Computed values

1. orthorhombic Ba$_2$CdAs$_2$ in Cmc2$_1$: r2SCAN+rVV10 gap slope with pressure 55.1 meV/GPa, computed gap slope with log volume -2.19 eV, computed least direct gap slope with log volume -2.19 eV, hydrostatic bulk modulus 39.7 GPa
2. monoclinic C$_{11}$H$_{15}$N$_3$O$_5$ in P2$_1$: r2SCAN+rVV10 nearest neighbours (H–O) 0.98 Å, nearest neighbours (C–H) 1.09 Å, nearest neighbours (C–O) 1.22 Å, nearest neighbours (N–N) 1.30 Å, nearest neighbours (C–N) 1.34 Å
3. tetragonal SrCa$_4$Co$_2$N$_4$ in P4/ncc: r2SCAN electron effective mass 1.50 electron masses
4. trigonal CsLiSeCl$_6$ in P312: HSE06 computed band gap 3.90 eV